Relaxed structures from a DFT study of these cases, among others:
- the reaction Ga* + F* + C2H6(g) → Ga(C2H5)* + HF(g) at a top Ga atom (originally bonded to 5 F) on amorphous GaF3
- the reaction Ga(C2H5)* + 2 F* → Ga vacancy + GaF2(C2H5)(g) at a top Ga atom (originally bonded to 5 F) on amorphous GaF3
- the reaction Ga* + 3 F* → Ga vacancy + GaF3(g) at a top Ga atom (originally bonded to 5 F) on amorphous GaF3
- the reaction Ga* + 3 F* + C2H6(g) → Ga vacancy + GaF2(C2H5)(g) + HF(g) at a top Ga atom (originally bonded to 5 F) on amorphous GaF3
- the vacancy left by removing a top Ga atom (originally bonded to 5 F) and 3 F on amorphous GaF3
- gaseous GaF2(C2H5)
- the reaction Ga* + F* + Zn(C2H5)2(g) → Ga(C2H5)* + ZnF(C2H5)(g) at a top Ga atom (originally bonded to 5 F) on amorphous GaF3
- the reaction Ga* + 3 F* + Zn(C2H5)2(g) → Ga vacancy + GaF2(C2H5)(g) + ZnF(C2H5)(g) at a top Ga atom (originally bonded to 5 F) on amorphous GaF3

They can include metastable forms and reference structures, such as a clean host or a free molecule. Learned potentials proposed many of the starting structures, and made any amorphous part.

A slab (C2F71Ga24H5), relaxed in r2SCAN+rVV10 with the first 37 atoms held:
102
Lattice="11.8 0 0 0 11.8 0 0 0 30" pbc="T T F"
F 5.499 10.3 6
F 2.721 4.565 6.251
F 8.123 4.655 6.911
F 0.906 1.278 6.956
F 5.497 5.391 7.026
F 10.036 0.454 7.3
F 3.39 7.111 7.346
F 7.75 7.463 7.412
Ga 3.699 5.171 7.524
F 10.577 3.028 7.555
Ga 5.578 10.918 7.602
F 7.37 11.511 7.599
F 5.22 0.968 7.843
Ga 7.06 5.948 7.872
F 0.721 6.88 7.936
F 3.733 10.646 8.024
Ga 11.488 1.407 8.189
F 8.195 2.291 8.338
F 4.308 3.477 8.263
Ga 9.163 3.945 8.331
F 10.085 5.64 8.307
F 1.759 9.291 8.547
Ga 8.721 0.465 8.625
Ga 2.305 7.481 8.839
F 2.752 1.047 8.898
F 10.232 8.165 8.928
F 5.935 9.578 8.884
F 2.911 5.622 9.138
F 5.808 6.727 9.138
F 9.158 10.447 9.086
Ga 2.246 11.035 9.052
F 0.512 11.544 9.05
Ga 4.396 1.905 9.258
F 7.716 4.903 9.253
Ga 11.276 6.661 9.362
F 0.51 2.511 9.515
F 10.194 1.097 9.606
F 3.766 8.148 9.844
F 0.306 5.086 9.876
F 9.928 3.686 10
F 4.713 0.172 10.173
F 7.658 0.399 10.186
F 5.961 2.283 10.212
F 1.038 7.484 10.231
Ga 5.648 8.218 10.243
F 7.623 8.206 10.319
Ga 9.277 9.064 10.263
F 3.499 2.795 10.633
F 2.723 10.674 10.816
Ga 11.58 3.591 10.877
F 10.152 6.728 10.919
F 10.896 9.225 11.18
F 8.061 3.052 11.395
F 5.244 9.629 11.402
F 5.956 4.65 11.53
Ga 7.046 1.469 11.585
F 1.57 1.139 11.655
F 1.445 3.817 11.732
F 3.077 5.946 11.772
F 5.486 7.136 11.781
F 8.724 10.059 11.758
Ga 4.334 11.224 11.846
F 11.065 2.162 11.959
F 6.078 0.012 12.301
Ga 2.719 2.581 12.33
F 10.819 4.59 12.259
F 11.176 11.433 12.311
F 8.425 5.617 12.508
F 3.864 1.104 12.618
F 8.503 0.874 12.676
Ga 4.789 5.54 12.652
F 0.303 6.8 12.655
Ga 7.413 4.106 12.828
Ga 10.249 6.268 12.879
Ga 10.265 9.865 12.93
F 6.319 2.495 12.997
Ga 0.296 1.058 13.073
F 3.859 3.852 13.063
F 9.659 8.087 13.133
F 2.312 8.289 13.095
Ga 2.042 6.446 13.256
F 3.555 10.448 13.334
F 1.549 2.303 13.794
F 0.093 9.369 13.793
F 6.2 5.085 13.889
F 8.585 3.212 14.005
F 3.901 6.457 13.981
Ga 1.895 9.821 14.097
F 1.332 11.59 14.052
F 9.516 10.809 14.268
Ga 8.92 1.275 14.442
F 10.795 1.401 14.394
F 1.573 5.228 14.387
F 10.209 5.907 14.582
H 5.927 0.742 15.022
H 6.788 11.004 15.161
C 6.579 0.149 15.665
F 2.292 9.409 15.721
C 7.867 0.897 16.012
H 7.666 1.855 16.494
H 6.024 11.722 16.578
H 8.505 0.309 16.674

A slab (C2F71Ga24H5), relaxed in r2SCAN+rVV10 with the first 37 atoms held:
102
Lattice="11.8 0 0 0 11.8 0 0 0 30" pbc="T T F"
F 5.499 10.3 6
F 2.721 4.565 6.251
F 8.123 4.655 6.911
F 0.906 1.278 6.956
F 5.497 5.391 7.026
F 10.036 0.454 7.3
F 3.39 7.111 7.346
F 7.75 7.463 7.412
Ga 3.699 5.171 7.524
F 10.577 3.028 7.555
Ga 5.578 10.918 7.602
F 7.37 11.511 7.599
F 5.22 0.968 7.843
Ga 7.06 5.948 7.872
F 0.721 6.88 7.936
F 3.733 10.646 8.024
Ga 11.488 1.407 8.189
F 8.195 2.291 8.338
F 4.308 3.477 8.263
Ga 9.163 3.945 8.331
F 10.085 5.64 8.307
F 1.759 9.291 8.547
Ga 8.721 0.465 8.625
Ga 2.305 7.481 8.839
F 2.752 1.047 8.898
F 10.232 8.165 8.928
F 5.935 9.578 8.884
F 2.911 5.622 9.138
F 5.808 6.727 9.138
F 9.158 10.447 9.086
Ga 2.246 11.035 9.052
F 0.512 11.544 9.05
Ga 4.396 1.905 9.258
F 7.716 4.903 9.253
Ga 11.276 6.661 9.362
F 0.51 2.511 9.515
F 10.194 1.097 9.606
F 3.767 8.148 9.844
F 0.307 5.087 9.875
F 9.929 3.688 10
F 4.716 0.171 10.173
F 7.652 0.396 10.182
F 5.958 2.283 10.214
F 1.038 7.484 10.231
Ga 5.649 8.218 10.244
F 7.623 8.207 10.319
Ga 9.277 9.064 10.263
F 3.498 2.797 10.63
F 2.724 10.675 10.815
Ga 11.581 3.592 10.877
F 10.154 6.731 10.92
F 10.896 9.227 11.18
F 8.057 3.052 11.384
F 5.246 9.63 11.402
F 5.958 4.648 11.53
Ga 7.045 1.468 11.582
F 1.57 1.141 11.653
F 1.447 3.819 11.732
F 3.078 5.945 11.775
F 5.488 7.135 11.782
F 8.723 10.059 11.758
Ga 4.336 11.224 11.847
F 11.067 2.164 11.959
F 6.079 0.013 12.309
Ga 2.72 2.581 12.328
F 10.82 4.593 12.258
F 11.178 11.433 12.309
F 8.427 5.62 12.503
F 3.864 1.104 12.614
F 8.515 0.874 12.657
Ga 4.793 5.539 12.654
F 0.305 6.801 12.66
Ga 7.422 4.105 12.824
Ga 10.25 6.27 12.88
Ga 10.264 9.871 12.931
F 6.329 2.493 13
Ga 0.298 1.06 13.072
F 3.863 3.85 13.063
F 9.661 8.091 13.137
F 2.311 8.286 13.105
Ga 2.045 6.444 13.259
F 3.553 10.446 13.331
F 1.552 2.304 13.792
F 0.09 9.376 13.797
F 6.207 5.078 13.89
F 8.608 3.21 13.981
F 3.906 6.452 13.984
Ga 1.894 9.822 14.1
F 1.334 11.592 14.051
F 9.513 10.826 14.264
Ga 8.92 1.266 14.427
F 10.798 1.398 14.392
F 1.576 5.227 14.391
F 10.204 5.906 14.581
H 6.39 2.525 15.728
F 2.287 9.411 15.725
H 7.224 0.118 15.779
C 7.877 0.96 16.021
C 7.095 2.184 16.486
H 7.752 3.019 16.727
H 8.579 0.605 16.778
H 6.522 1.94 17.382

A slab (C2F71Ga24H5), relaxed in r2SCAN+rVV10 with the first 37 atoms held:
102
Lattice="11.8 0 0 0 11.8 0 0 0 30" pbc="T T F"
F 5.499 10.3 6
F 2.721 4.565 6.251
F 8.123 4.655 6.911
F 0.906 1.278 6.956
F 5.497 5.391 7.026
F 10.036 0.454 7.3
F 3.39 7.111 7.346
F 7.75 7.463 7.412
Ga 3.699 5.171 7.524
F 10.577 3.028 7.555
Ga 5.578 10.918 7.602
F 7.37 11.511 7.599
F 5.22 0.968 7.843
Ga 7.06 5.948 7.872
F 0.721 6.88 7.936
F 3.733 10.646 8.024
Ga 11.488 1.407 8.189
F 8.195 2.291 8.338
F 4.308 3.477 8.263
Ga 9.163 3.945 8.331
F 10.085 5.64 8.307
F 1.759 9.291 8.547
Ga 8.721 0.465 8.625
Ga 2.305 7.481 8.839
F 2.752 1.047 8.898
F 10.232 8.165 8.928
F 5.935 9.578 8.884
F 2.911 5.622 9.138
F 5.808 6.727 9.138
F 9.158 10.447 9.086
Ga 2.246 11.035 9.052
F 0.512 11.544 9.05
Ga 4.396 1.905 9.258
F 7.716 4.903 9.253
Ga 11.276 6.661 9.362
F 0.51 2.511 9.515
F 10.194 1.097 9.606
F 3.767 8.149 9.843
F 0.305 5.085 9.876
F 9.926 3.685 10
F 4.716 0.169 10.172
F 7.665 0.401 10.195
F 5.959 2.28 10.217
F 1.038 7.483 10.231
Ga 5.649 8.218 10.242
F 7.623 8.207 10.319
Ga 9.277 9.065 10.264
F 3.497 2.797 10.63
F 2.724 10.673 10.814
Ga 11.579 3.59 10.877
F 10.151 6.723 10.916
F 10.894 9.22 11.183
F 8.06 3.048 11.396
F 5.248 9.63 11.401
F 5.949 4.65 11.524
F 1.57 1.137 11.65
Ga 7.044 1.467 11.592
F 1.443 3.816 11.734
F 3.071 5.945 11.769
F 5.483 7.136 11.78
F 8.724 10.061 11.758
Ga 4.335 11.222 11.845
F 11.065 2.158 11.953
F 6.077 0.012 12.31
Ga 2.719 2.579 12.327
F 10.813 4.586 12.259
F 11.176 11.427 12.31
F 8.418 5.621 12.494
F 3.863 1.103 12.611
Ga 4.781 5.544 12.649
F 8.496 0.881 12.705
F 0.297 6.796 12.654
Ga 7.402 4.115 12.815
Ga 10.243 6.265 12.876
Ga 10.261 9.862 12.936
F 6.32 2.5 13.002
Ga 0.298 1.053 13.068
F 3.857 3.853 13.06
F 9.654 8.081 13.131
F 2.307 8.287 13.077
Ga 2.036 6.446 13.252
F 3.554 10.443 13.328
F 1.554 2.297 13.791
F 0.092 9.361 13.794
F 6.195 5.093 13.882
F 8.583 3.235 14.003
F 3.894 6.46 13.978
F 1.333 11.583 14.047
Ga 1.893 9.814 14.089
F 9.524 10.795 14.279
F 10.809 1.41 14.388
F 1.569 5.233 14.39
Ga 8.925 1.327 14.453
F 10.195 5.892 14.577
F 2.293 9.389 15.709
H 7.42 0.144 16.014
C 8.121 0.966 16.166
H 7.55 1.854 16.439
H 9.746 11.531 16.924
C 9.178 0.615 17.212
H 9.882 1.433 17.369
H 8.698 0.404 18.17
